DFT results

Compound	Symmetry	Case	Functional	Remark	Result
gaseous TiCpBr	-	name: bromo(cyclopentadienyl)titanium	ωB97M-V without VV10//ωB97X-D3(BJ)	not checked against measurements	average static electronic dipole polarizability 15.8 Å³
the gas-phase reaction Si(iPr)(OMe)3 → Si(OMe)3 + iPr	-	-	a collision-limit estimate on CCSD(T)//PBE0-D3(BJ)	not checked against measurements	log10 of the upper limit to the high-pressure-limit rate constant (s⁻¹) at 200 °C -21.3; log10 of the upper limit to the high-pressure-limit rate constant (s⁻¹) at 300 °C -14.1; log10 of the upper limit to the high-pressure-limit rate constant (s⁻¹) at 400 °C -9.0
amorphous SiO2 with an amorphous HfO2 overlayer	-	Si atom (bonded to 3 O at 1.65 to 1.68 Å; 1.6 Å from the defect's centre; 3.3 Å into the amorphous SiO2 from the interface) at an O vacancy (charge -1; spin moment 1 μB; 3.1 Å into the amorphous SiO2 from the interface) in a stack	HSE06 ΔSCF	atoms' shifts narrowly missed their lab check; one small model of the interface; the mean of any spin-split line; the frozen core made Si's shifts 12% too large in test molecules	core-level shift (CLS) of Si 2p from its mean binding energy inside the pristine (defect-free) amorphous SiO2 -2.33 eV
a-Si2N2O	-	one He atom, bottleneck geometry for a single cell: centre to nearest atom of the empty glass 1.91 Å, ring composition 7 Si, 6 N and 1 O, shortest guest–glass separation He···O 2.04 Å	rev-vdW-DF2 on r²SCAN+rVV10 geometries	not checked against measurements; a learned potential made the glass	activation energy for permeation, from the gas phase to the top of the easiest path through the glass 0.99 eV; diffusion barrier (highest point on the lowest-barrier path through the glass, relative to the lowest-energy site) 0.88 eV
amorphous In2O3	-	O atom (bonded to 4 In; 3.17 Å from the defect) (the lower in shift of 2 such) at an O vacancy (charge +2; the missing O was bonded to 3 In; nearest metals In at 2.2 Å, In at 2.4 Å, In at 2.6 Å, In at 3.2 Å and In at 3.6 Å)	r2SCAN meta-GGA	not checked against measurements; a learned potential made the glass; without the cell's charged background, about 0.2 eV higher per unit of positive charge; with the core hole its sign may differ	initial-state O 1s binding energy relative to the average for oxygen in the defect-free film 0.26 eV; ΔEB(O 1s, initial state) with respect to the same site in the defect-free cell 0.03 eV
hydrogenated amorphous silicon carbide (a-SiC:H, 42 at.% H, Si40C44H60 cell)	-	reaction Si-Si + HCl → Si-Cl + H-Si of one molecule with one Si-Si bond, one representative bond, r = 2.39 Å, attacked atom Si (neighbors H ×1, C ×2, Si ×1), leaving atom Si (neighbors C ×2, Si ×2, angles to the bond 95°/115°/130°)	PBE0-D3(BJ) on r²SCAN+rVV10 geometries	not checked against measurements; the glass is a bond-switching model	energy of the unreacted molecule adjacent to the bond vs. the isolated molecule and guest-free glass 0.29 eV
an isolated pair of neutral Na and P atoms	-	lowest electronic state found, head-on collision, by centre-of-mass energy	scalar-relativistic ωB97M-V	not checked against measurements	distance of closest approach r0 at E = 1000 eV 0.363 Å; distance of closest approach r0 at E = 3000 eV 0.2232 Å
PH3 on Ru(0001)	-	-	rev-vdW-DF2	this method missed its lab check; some starts fell apart, so it may be short-lived	ΔE_ads (negative for stable adsorption) -1.64 eV
the gas-phase dissociation SeCl(SMe) → SeCl + SMe	-	-	ωB97M-V//ωB97X-D3(BJ)	not checked against measurements	energy required to break the bond at T = 0 K 2.39 eV
addition of H⁺ and NCS⁻ to [Zr(OH)4(H2O)2](aq) with loss of H2O to produce [Zr(NCS)(OH)3(H2O)2](aq)	-	ligand, in any protonation state: thiocyanate	ωB97M-V/SMD//B3LYP-D4 with no outer waters and a literature proton hydration energy	not checked against measurements, and ωB97M-V/SMD's mean absolute error on binding constants is 8.1 log units	log_10 K (25 °C) 7.6; ΔG°_rxn(25 °C) -43.6 kJ mol⁻¹
bare Cu(111) slab	-	S atom (bonded to 3 Cu of the surface) of reacted COS (split into CO (on Cu) and S (on Cu)), adsorbate coverage of 1.14 per nm²	RPBE ΔSCF on r²SCAN+rVV10 geometries	its lab check passed, but had no case like this; other products may be lower	BE(S 2p3/2) relative to the Fermi edge with single-line experimental calibration 160.73 eV
aqueous-phase attack of the H2F3⁻ ion that cleaves the Si–N bond of Si(NHSiH3)2(OH)-NHSiH3 (a cluster representing silicon nitride)	-	explicit solvation by 3 further H2O, 1 mol dm⁻³ etchant, by an associative mechanism	LC-ωPBE-D3(BJ)/SMD//B3LYP-D4	this method missed its lab check; the change with temperature is unreliable; ωB97M-V's Si-N barriers are far below those from measured etch rates	log10 of the pseudo-first-order Eyring rate constant per bond in s⁻¹ at 80 °C and 1 mol/L etchant 4.4
a-SiO2 (4.1 OH/nm²)	-	reaction O-[C3H9Si]* + Hf(OiPr)4 → O-Hf(OiPr)3* + [C3H9Si]OiPr (Hf(OiPr)4 = tetraisopropoxohafnium) at a full inhibitor layer of (dimethylamino)trimethylsilane (bound by SiMe3(NMe2) + H* → SiC3H9* + C2H7N; 2.8 per nm²), less one molecule per cell,, A = 1.45 nm² per cell	HSE06-D3(BJ)//r²SCAN+rVV10	not checked against measurements; one patch of a glass that a learned potential made; the slab has a lower form; the top may be a constrained point on the way into the layer	transition-state energy relative to the separated reactants -0.24 eV
hydroxylated monoclinic ZrO2(-111), with 4.5 bridging OH per nm²	-	C atom (in C5H6OZr; bonded to H, 2 C and Zr; one of 5 alike) of the adsorbed product of the step (O)2Zr(C5H5)(NMe2)* + H2O → (O)2Zr(C5H5)(OH)* + HNMe2 (earlier: ZrCp(NMe2)3 binds at O-H and loses NMe2 as HNMe2, then the grafted group loses NMe2 as HNMe2 to another O-H), coverage 0.75 per nm²	r²SCAN+rVV10	the product may have lower forms	length of the C–H bond 1.08 Å; min. C-C bond distance 1.41 Å; longest C–C bond 1.42 Å; length of the C–Zr bond 2.59 Å; height z (z = 0 at the top heavy atom of the adsorbate-free surface) 2.8 Å
Rh_4 cluster on monolayer MoS2	-	lowest-energy isomer identified, without surface reaction	r²SCAN+rVV10	this method missed its lab check	energy per atom to break the cluster up completely into isolated adatoms on the surface 0.69 eV; E/atom above the bulk metal 2.12 eV; mean adsorption energy per atom relative to free atoms (positive = exothermic) 3.67 eV; energy to split into supported clusters of 2 and 2 atoms 1.43 eV
bare, unpassivated (0001) surface of the α polymorph of Al2O3	-	Cl atom (bonded to Hf) of intact adsorbed HfCl4, adsorbate coverage of 0.73 per nm²	r²SCAN ΔSCF on r²SCAN+rVV10 geometries	its lab check passed, but had no case like this; at best metastable, as a reacted form is lower	Cl 2p3/2 BE (vs. E_vac of the adsorbate-free surface, one-point calibration to experiment) 203.32 eV
a-HfO2 (6.7 OH/nm²)	-	reaction O-[C5H13O2Si]* + HfCp(NMe2)3 → O-Hf(C5H5)(NMe2)2* + [C5H13O2Si]NMe2* (HfCp(NMe2)3 = (cyclopentadienyl)tris(dimethylamido)hafnium) at a full inhibitor layer of trimethoxy(propyl)silane (bound by Si(nPr)(OMe)3 + H* → SiC5H13O2* + CH4O; 2.5 per nm²), less one molecule per cell,, 10 Pa gas pressure, 1.19 nm² cell	transition-state theory on ωB97M-V//r²SCAN+rVV10	not checked against measurements; a by-product's leaving isn't counted; a higher saddle may lie on the way; an unconfirmed saddle; one patch of a glass that a learned potential made; other bonds change too; the product can fall back, so it assumes a further step that takes 1 s; with estimated vibrations	log10 of the site-normalised net rate (s⁻¹) at 150 °C, parallel reactions not considered -15.1; log10 of the site-normalised net rate (s⁻¹) at 250 °C, parallel reactions not considered -15.7; log10 of the site-normalised net rate (s⁻¹) at 350 °C, parallel reactions not considered -16.1
C	Fd-3m	Al on C's site next to As on C's site, in its lowest form at each charge	r2SCAN meta-GGA	-	lowest eigenvalue of the elastic dipole tensor in charge state +2, with the Fermi level at the VBM (positive for lattice expansion) 21.3 eV; intermediate principal value of the elastic dipole tensor (positive = expansive) for charge state +2, Fermi level at the VBM 64.8 eV; maximum principal elastic dipole, charge +2, EF − E_VBM = 0 (positive for expansion) 64.8 eV
gas-phase reaction Sn(nPr)4 → SnH(nPr)3 + propene	-	-	r²SCAN-D4//PBE0-D3(BJ)	not checked against measurements	reaction enthalpy at 298 K 101.6 kJ mol⁻¹
amorphous InGaZnO4 with a low mass density of 5.24 g cm⁻³	-	Zn atom (bonded to 4 O at 1.90 to 2.13 Å), no defects, quench #5	LAK on r²SCAN geometries	such values missed their lab check; a learned potential made the glass	C_Q(⁶⁷Zn) -20.7 MHz
gas-phase oxidative-addition TS for Pt(CH3)2 + SiH2Cl2 → Pt(SiH2Cl)(CH3)2Cl	-	2-step reaction in the singlet state, step 2	ωB97X-D3(BJ)	-	distance between the Si and Cl atoms whose bond is broken in the reaction 2.46 Å; Mayer bond index of the Si-Cl bond that the reaction cleaves 0.57; Pt-Si bond distance (bond that forms during the reaction) 2.30 Å; Mayer bond order for the platinum–silicon bond established in the course of the reaction 0.82; Pt-Cl bond distance (bond that forms during the reaction) 2.40 Å; Mayer bond order for the platinum–chlorine bond established in the course of the reaction 0.47
gaseous LaS	-	name: lanthanum monosulfide	ωB97M-V without VV10//ωB97X-D3(BJ)	-	net dipole moment 6.09 D
4H-carborundum	#186	V_Si-O_C complex, 4H polytype, charge +1, spin 3/2, on the hexagonal site of C and the quasi-cubic site of Si, about Cs symmetry, nucleus: C with 4 Si at 1.88 to 1.90 Å, 2.9 Å from the atom with the most spin, mean of 4 alike	DD-PBE0 on HSE06 geometries	a state with opposed spins is lower; not HSE06's ground state	¹³C Fermi contact term a 6.65 MHz; axial component b of the carbon-13 hyperfine tensor (A∥ = a + 2b) 1.66 MHz; spin density integrated over the atom's Voronoi cell 0.046 electrons
amorphous ternary oxide containing indium and gallium in a mole ratio of 1 to 1	-	In atom (bonded to 6 O at 2.13 to 2.58 Å), no defects, quench #3	r2SCAN meta-GGA	such values missed their lab check, which had only other elements; a learned potential made the glass	¹¹⁵In nuclear quadrupole coupling constant (C_Q) 252 MHz; ηQ 0.22
a-Cu20Si80	-	from a melt-quench simulation	r²SCAN on PBEsol geometries	not fully relaxed; a learned potential made the glass	approximate copper share of the summed partial densities of states at the Fermi energy 39 %; approximate silicon share of the summed partial densities of states at the Fermi energy 61 %
one K adatom on free-standing monolayer h-BN with a tetravacancy (one N and its three neighbours removed) with O substituted at all 6 rim sites	-	in its adsorbed configuration	r²SCAN+rVV10	-	q_Bader(K) 0.60 e; Hirshfeld spin population of K, N↑ − N↓ 0.39 Bohr magnetons; total magnetisation 1 Bohr magnetons; nearest-neighbor K–O distance 2.76 Å; nearest-neighbor K–B distance 3.15 Å
H-terminated Si(001)-(2×1) except at the reaction site	-	reaction AsH3(g) → AsH2* + H* (dissociative adsorption; AsH2 goes to the Si atom and H to the Ge atom) at the two atoms of one dimer (bare Si and bare Ge), A = 2.36 nm² per surface cell	transition-state theory on ωB97M-V//r²SCAN+rVV10	r2SCAN+rVV10 missed its lab check on barriers	base-10 logarithm of the rate constant (s⁻¹) at 800 °C, with the adsorbed state as the initial state 9.0; base-10 logarithm of the rate constant (s⁻¹) at 1000 °C, with the adsorbed state as the initial state 9.5
ligand loss from Al(CH3CH(CH2)CH3)2Cl* to give Al(CH3CH(CH2)CH3)Cl* and CH3CH(CH2)CH3* on aluminum/rhodium-terminated RhAl(110)	-	-	optB88-vdW//rev-vdW-DF2	the same calculation in rev-vdW-DF2 missed its lab check; an adsorbate has partly split	activation barrier relative to the adsorbed reactant 0.51 eV
ionizing electron–Ir(CO)(PF3) collision in the gas phase that yields the Ir(PF3) cation, a neutral CO fragment and 2 free electrons	-	-	B2GP-PLYP-D3(BJ)//ωB97X-D3(BJ)	not checked against measurements	0 K thermochemical limit for the reaction 10.51 eV
isolated neutral C–Ar atom pair	-	lowest-lying state found, central collision (b = 0), energy in the centre-of-mass frame	scalar-relativistic CCSD(T)	not checked against measurements	distance of closest approach r0 at E = 1000 eV 0.3135 Å; distance of closest approach r0 at E = 3000 eV 0.1839 Å
second intermediate in the aqueous cleavage of the Si-O bond of Si(OH)F2-OH by HF2⁻	-	3 further explicit waters, etchant at 1 mol/L, associative path; at this point: adduct	B3LYP-D4/C-PCM	-	distance between the central Si and the leaving O 1.803 Å
rutile TiO2 with 2 Ti replaced by Lu and 1 oxygen vacancy in a supercell of 16 formula units	-	lowest-energy arrangement identified, zero stress, space group P1, ideal rutile cell setting with a ≤ b	GGA-PBEsol	the same calculation in PBEsol on the r2SCAN+rVV10 structure missed its lab check; the rutile cell can't hold a distortion that may lower it	ε∞,aa 6.20; high-frequency relative permittivity ε∞ in the b direction 6.17; cc component of the high-frequency dielectric tensor ε∞ 7.17